When cubic potassium hexachlorostannate (space group Fm3̄m) (+2.25% biaxial strain in the (001) plane, other dimensions held) is calculated with PET-MAD-S 1.6 (machine-learned potential), the lowest optical phonon at the zone centre (negative if imaginary) is -43.73 cm⁻¹.
When N₆Ta₅W (space group C2/m) is calculated with MACE-MPA-0 (machine-learned potential), the lowest optical phonon at the zone centre (negative if imaginary) is 87.18 cm⁻¹.
We ran PET-OMat-S (machine-learned potential) on fluorite-type Al₂Cu (space group Fm3̄m) (at 5 GPa) and found that its lowest optical phonon at the zone centre (negative if imaginary) is 281.0 cm⁻¹.
We ran MACE-MPA-0 (machine-learned potential) on Ba₃Hf₂O₉Pb (space group P4/mmm) and found that its lowest optical phonon at the zone centre (negative if imaginary) is 57.64 cm⁻¹.
We ran PBE on a sheet of SnBiSbSe4 and found that its lowest optical phonon at the zone centre (negative if imaginary) is 29.61 cm⁻¹.
When HfN₂Ti (space group P6̄m2) is calculated with PBEsol, the lowest optical phonon at the zone centre (negative if imaginary) is 188.2 cm⁻¹.
We ran PET-OMat-S (machine-learned potential) on pyrite-type ruthenium ditelluride (+1% biaxial strain in the (001) plane) and found that its lowest optical phonon at the zone centre (negative if imaginary) is 89.98 cm⁻¹.
When H₃ISr₂ (space group P3̄m1) is calculated with PBE, the lowest optical phonon at the zone centre (negative if imaginary) is 67.12 cm⁻¹, the mean electronic relative permittivity is 4.544, the long-wavelength refractive index (mean over directions) is 2.132 and the birefringence (extraordinary less ordinary index) is -0.052.
We ran revPBE on a sheet of WO2 and found that its lowest optical phonon at the zone centre (negative if imaginary) is 468.4 cm⁻¹.
When Cu₂InSb (space group Pmma) is calculated with MACE-MPA-0 (machine-learned potential), the lowest optical phonon at the zone centre (negative if imaginary) is 31.91 cm⁻¹.
When CoNiRu₂Si₈ (space group P2/m) is calculated with PET-OMat-S (machine-learned potential), the lowest optical phonon at the zone centre (negative if imaginary) is -114.6 cm⁻¹.
When O₆PbSc₂Sn (space group R3̄) is calculated with SevenNet-l3i5 (machine-learned potential), the lowest optical phonon at the zone centre (negative if imaginary) is 48.30 cm⁻¹.
Experiment gives unstrained B (beta-rhombohedral, R-3m) an electronic permittivity of 8.4 (polycrystal, short-wavelength side of the 21 um absorption band). Experiment gives unstrained B (β-rhombohedral, R-3m) a refractive index of 3.3 (at 500 nm). We ran PBEsol on alpha-B (space group R-3m) (+2.4% shear strain between [1-100] and [0001]) and found that its lowest optical phonon at the zone centre (negative if imaginary) is 488.6 cm⁻¹, its mean electronic relative permittivity is 9.564 and its long-wavelength refractive index (mean over directions) is 3.092.
We ran PET-OMAD-S (machine-learned potential) on Ag9Pd5 (space group P3m1) and found that its lowest optical phonon at the zone centre (negative if imaginary) is 18.31 cm⁻¹.
When Mg₃O₄Zn (space group R3̄m) (-1% uniaxial strain along [11-20]) is calculated with rigid-ion Morse (force field), the lowest optical phonon at the zone centre (negative if imaginary) is 130.4 cm⁻¹.
When Zr3GeO8 (space group Immm) is calculated with SevenNet-l3i5 (machine-learned potential), the lowest optical phonon at the zone centre (negative if imaginary) is 83.63 cm⁻¹.
When AlB₂N₂Sb (space group Cm) is calculated with rVV10, the lowest optical phonon at the zone centre (negative if imaginary) is -95.52 cm⁻¹.
We ran PBEsol on Mg₂Sb₂Yb (space group P3̄m1) (-1.5% biaxial strain in the (0001) plane) and found that its lowest optical phonon at the zone centre (negative if imaginary) is 82.26 cm⁻¹.
We ran MACE-MPA-0 (machine-learned potential) on S₅SbTa (space group I4mm) and found that its lowest optical phonon at the zone centre (negative if imaginary) is -74.97 cm⁻¹.
When BiInSe2Te (space group R3m) is calculated with PBEsol+D3, the lowest optical phonon at the zone centre (negative if imaginary) is 55.37 cm⁻¹.
We ran PET-MAD-S 1.6 (machine-learned potential) on lithium niobate (space group R3m) and found that its lowest optical phonon at the zone centre (negative if imaginary) is 154.7 cm⁻¹.
When AlAs₂B₃N₂ (space group Cm) is calculated with PET-MAD-S 1.6 (machine-learned potential), the lowest optical phonon at the zone centre (negative if imaginary) is -120.9 cm⁻¹.
We ran PBEsol on lead hafnate (space group P4mm) and found that its lowest optical phonon at the zone centre (negative if imaginary) is -53.56 cm⁻¹, its mean electronic relative permittivity is 6.117, its long-wavelength refractive index (mean over directions) is 2.473 and its birefringence (extraordinary less ordinary index) is -0.075.
We ran PBEsol on thallium bismuth sulfide (space group R3̄m) and found that its lowest optical phonon at the zone centre (negative if imaginary) is 42.85 cm⁻¹.